First-principles data

Formula  Space group  Functional  Remark  Magnetic moment per atom [Bohr magnetons per atom]
rhombohedral Al7Ga2  R-3m  r²SCAN  -  0.0
Li2Ba2Sr2Sc2HfO8Te2  I4/mmm  r²SCAN  -  0.0
tetragonal GeMoSi  I4mm  r²SCAN  -  0.0
tetragonal CdF6MgRb2  P4/mmm  r²SCAN  -  0.0
orthorhombic O5Tl2Zr  Pnma  r²SCAN  -  0.0
triclinic K2LiMo6NaSe8  P-1  r²SCAN  -  0.0
tetragonal Ba4O7  P4mm  HSE  -  0.0
Ba2(PO4)I  Pbca  r2SCAN+rVV10  -  0.0
triclinic BeCu2S2Se2Si  P1  HSE  -  0.0
cubic BaBiHfKO6  F-43m  r²SCAN  -  0.0
rhombohedral Ba9O27W7  R-3m  r²SCAN  -  0.0
triclinic CaGe2O5  -  r²SCAN  -  0.0
orthorhombic Ce7Cu2O16  Fddd  r2SCAN+U  the magnetic order is undecided  0.0
monoclinic B5C2N3Na2  C2/c  r²SCAN  -  0.0
tetragonal Hf3Se2  I4/mmm  optB86b-vdW  -  0.0
cubic ordered In0.75Al1.25O3  Ia-3d  r²SCAN  -  0.0
rhombohedral KN2Se2Zr2  R-3m  r²SCAN  -  0.0
monoclinic AlAsBeCs2O8Ti  Pc  r²SCAN  -  0.0
monoclinic As4Ge2Sr3  P2/m  r²SCAN  -  0.0
tetragonal As4CsRu4Sr  P4/mmm  r2SCAN+rVV10  -  0.0
TlBiSi2O6  C2/c  r²SCAN  -  0.0
Sr2Ta5O9  P4/mmm  r²SCAN  -  0.0
trigonal Co3CuNi2Te2  P3m1  r²SCAN  -  0.0
hexagonal Ge3Mo4N3  P63/mcm  r²SCAN  -  0.0
monoclinic As6CsNaSi5Sn  P21/m  r²SCAN  -  0.0
rhombohedral As2O8Ra3  R-3m  r²SCAN  -  0.0
delafossite CuInO2  R-3m  r²SCAN  -  0.0
Mo7Si15BAsO48  P1  r2SCAN+U  the magnetic order is undecided  0.1
Pd3In2P  Cmcm  r²SCAN  -  0.0
tetragonal Co2FeSb2Ti  P-4m2  r²SCAN  -  0.7
tetragonal CuSiV  P4/nmm  LDA  -  0.0
LaMoN3  Pna21  r²SCAN  -  0.0